Simulation summary

compound; space group; system; method; result
Zr3IrRhAuZn3; P3; neutral zinc vacancy defect, 27-atom cell; HSEsol; density of states within about 0.4 eV of the Fermi level 0.492 states/eV per atom
Sr2IrPt3Ga4; P-4m2; -; HSE06; density of states within about 0.4 eV of the Fermi level 0.333 states/eV per atom
BaScV2O8; P-3m1; -; r²SCAN+rVV10; "density of states within about 0.4 eV of the Fermi level 0.525 states/eV per atom; spin polarisation near the Fermi level -51.91 %; largest spin moment on one atom 0.145 μB"
ZrNi2Si2; I4/mmm; -; MN12-SX; density of states within about 0.4 eV of the Fermi level 0.393 states/eV per atom
NiSnTe4; P2/m; -; r2SCAN; density of states within about 0.4 eV of the Fermi level 0.491 states/eV per atom
Ni6Zn2N; P4/mmm; -; LDA; density of states within about 0.4 eV of the Fermi level 0.773 states/eV per atom
RhCo2Ni3Al6; P4/mmm; -; r2SCAN; "density of states within about 0.4 eV of the Fermi level 0.366 states/eV per atom; spin polarisation near the Fermi level 9.86 %; largest spin moment on one atom 0.814 μB"
Sc14HfTi; Amm2; neutral scandium vacancy defect (site 1 of 7), 32-atom cell; HISS; density of states within about 0.4 eV of the Fermi level 1.106 states/eV per atom